Calculated properties

| crystal | symmetry | system | theory | remark | result |
|---|---|---|---|---|---|
| trigonal Mn2Pt3Zn | P-3m1 | - | BEEF-vdW | not the ground state | magnetic moment 1.47 μ_B/atom |
| rhombohedral In4Al3P4Sb3 | R3m | - | MACE-MPA-0 (machine-learned potential) | - | atomic volume 27.7 Å3/atom |
| ScInAl2N4 | P3m1 | - | DFT-PBEsol | - | lowest zone-centre optic mode frequency (negative when imaginary) 84.06 cm⁻¹; average high-frequency dielectric constant 5.942; direction-averaged n(0) 2.438 |
| orthorhombic NiFeCo6 | Cmmm | - | DFT-PBEsol | - | incompressibility 232 GPa |
| trigonal In3AlP3As | P3m1 | biaxially strained by -2.25% in the (0001) plane, cell otherwise fixed | DFT-PBEsol | - | hole effective mass (harmonic mean over directions) 0.177 m₀; elastic strain energy 13.40 meV per atom; ⟨σ_∥⟩ (tension positive) -4.013 GPa |
| tetragonal ScZr4TiGe4 | P4/m | - | AM05 | - | near-Fermi-level density of states (DOS, window half-width ≈ 0.2 eV) 0.955 states/eV per atom |
| tetragonal FeAs (iron arsenide) | I4_1md | - | DFT-PBEsol | - | reflectance R at λ = 589 nm 47.64 %; n at 589 nm 2.627; n at 193 nm 1.324; extinction coefficient k at 193 nm 2.717 |
| LiO2Br | Cmcm | - | r²SCAN+D3(BJ) | - | computed E_g^dir 2.734 eV |
| monoclinic Cr2W5 | C2/m | - | DFT-r2SCAN | - | near-Fermi-level density of states (DOS, window half-width ≈ 0.2 eV) 0.467 states/eV per atom |
| tetragonal CoNiPt6 | I4/mmm | - | DFT-PBEsol | - | magnetic moment 0.59 μ_B/atom |
| cubic MoCl3 (molybdenum trichloride) | Pm-3m | P = 1 GPa | SCAN | doubtful | extinction coefficient k at 193 nm 1.427 |
| Rh6CoPt | Cmmm | - | HSE03 | - | computed VBM–CBM gap 0.00 eV |